## N_O with added F near the a-SiO2/a-InGaZnO4 interface, a-InGaZnO4 side of interface 1, d = 1.3 Å
r2SCAN results
remark: one site in one model; its depth differs with its charge; not checked against measurements
binding energy (positive if bound) relative to interstitial F 5.1 Å into the amorphous InGaZnO4 (Fermi level at the CBM of amorphous InGaZnO4): -0.01 eV

## a shorted capacitor of polar (Pca21) Hf0.5Zr0.5O2 (111) between Pt(111) electrodes, 6 cation planes thick, ordered alloy, fcc Pt strained to fit the film, abrupt single-domain model, polarization counted from cubic fluorite, with 1/2 O added and 1/2 H added for each outermost cation at its top interface, polarized away from the top interface
r2SCAN+rVV10 results
remark: not checked against measurements; an electrode reconstructed; an electrode reconstructed in the reference capacitor; includes any change in the interface's reconstruction
energy change from the stoichiometric interface (relative to O2 and H2 at 0 K, uncorrected): -1.97 eV per OH added

## tetragonal SrTiO3 (space group I4/mcm), Hg on Ti's site, charge -1, spin 1/2, about C1 symmetry, nucleus: Hg with 6 O at 2.09 to 2.26 Å, part of the defect and with the most spin
HSE06 results
remark: this charge is never the stable one; some of the distortion may be the host's own
net spin on the atom (in its Voronoi cell): 0.274 electrons
net s spin on the atom (in its PAW sphere): -0.025 electrons
net p spin on the atom (in its PAW sphere): -0.019 electrons
net d spin on the atom (in its PAW sphere): 0.299 electrons

## 9.8 Cl atoms nm⁻² on initially bare Si0.5Ge0.5(100) with p(2×2) buckled dimers, reaction Cl(g) → Cl(surface), periodic surface cell, 1.23 nm² in area
HSE06//r2SCAN+rVV10 results
remark: r2SCAN+rVV10 missed its lab check on metals; a rebuilt layer, which a real surface needn't reach; one random arrangement of the alloy
mean reaction energy (from zero up to this coverage): -3.32 eV

## a-InZnO (In:Zn = 1:5), Zn atom (neighbours O at 1.94, 1.96, 1.99 and 2.07 Å; nearest metal Zn at 2.76 Å; 2.83 Å from the defect) at interstitial H (charge +1; as a hydroxyl; nearest metals In at 2.5 Å, Zn at 2.5 Å, Zn at 2.6 Å, Zn at 2.8 Å and Zn at 2.8 Å)
HSE06 ΔSCF on r2SCAN geometries results
remark: not checked against measurements; a learned potential made the glass; includes a lasting rearrangement of the glass; without the cell's charged background, about 0.2 eV higher per unit of positive charge
core-level Zn 2p binding-energy shift (relative to its element's mean in the defect-free film): 0.04 eV

## bare WC(0001), ending in W, ordered monolayer of the phosphonic acid C10H6F17O3P (R-PO(OH)2 → RPO3H* + ½ H2, R = 1H,1H,2H,2H-perfluorodecyl)
r2SCAN+rVV10 on rev-vdW-DF2 geometries results
remark: this kind of calculation missed its lab check
packing density with the lowest energy per molecule (out of 2.28, 2.73 and 3.42): 3.42 molecules/nm²

## the aqueous cleavage of the Si-Si bond of Si(OH)2-Si on an edge of a ten-atom cage cut from silicon and capped with H, as on a (100) face (a cluster model of silicon) by HF2⁻ with NH4⁺, 3 further explicit waters, etchant at 1 mol/L, its parts already together, associative path
ωB97M-V/C-PCM//B3LYP-D4 results
remark: this method missed its lab check; the change with temperature is unreliable
log10 of the Eyring rate per bond in s⁻¹ (80 °C, 1 mol/L of preassociated etchant): 2.6

## Sn at the Σ7 (321)[-111] symmetric tilt grain boundary in fcc Ir, one solute atom per 0.83 nm²
r2SCAN results
remark: this method missed its lab check
segregation energy from a substitutional site in bulk Ir (negative if bound) (most stable site): -0.79 eV

## ZnGaInO4 (space group P2/m), (W_In + N_O) complex, Ga and Zn ordered in rows, charge +1, spin 1/2, on the In site with 6 O at a mean 2.19 Å and the O site with 1 Ga and 3 In at a mean 2.15 Å, about Cs symmetry, nucleus: O with 1 W at 2.02 Å, 1 Zn at 2.04 Å and 2 In at 2.22 to 2.23 Å, 2.02 Å from the atom with the most spin, mean of 2 alike
HSE06 results
remark: sensitive to the k-mesh
isotropic ¹⁷O hyperfine coupling a: -2.73 MHz
axial ¹⁷O hyperfine coupling b (A∥ = a + 2b): -4.25 MHz
net spin on the atom (in its Voronoi cell): 0.039 electrons
net p spin on the atom (in its PAW sphere): 0.006 electrons

## (111)-oriented polar orthorhombic ZrO2 (space group Pca2_1) between short-circuited (0001)-oriented ruthenium electrodes, 6 cation planes thick, hcp Ru strained to fit the film, abrupt single-domain model, polarization counted from cubic fluorite, with 1/2 F added for each outermost cation at its top interface, polarized away from the top interface
RPBE on r2SCAN+rVV10 geometries results
remark: the same calculation in HSE06 missed its lab check
electron barrier (interface that the polarization points away from): 1.48 eV
electron barrier (interface that the polarization points toward): 1.69 eV
hole barrier (interface that the polarization points away from): 2.47 eV
hole barrier (interface that the polarization points toward): 2.27 eV

## (2×2)-O_hcp/Ru(0001) at θ_O = 0.25, O atom (in C13H17HfO; bonded to C and Hf) of reacted Hf(MeCp)2Me(OMe) (split into C13H17HfO (on O) and CH3 (on Ru)), surface concentration Γ = 0.57 nm⁻²
r2SCAN ΔSCF on r2SCAN+rVV10 geometries results
remark: its lab check passed, but had no case like this; other products may be lower
core-level O 1s binding energy (from the Fermi level, calibrated to one measured line): 530.95 eV

## ZrSi2 (space group Cmcm), interstitial He diffusion, top of the minimum-energy path for diffusion along [001], 2 Zr and 4 Si in the coordination shell of He
r2SCAN results
vibrational energy ħω of He in the fixed host (lower of two modes across the path): 75 meV
vibrational energy ħω of He in the fixed host (higher of two modes across the path): 91 meV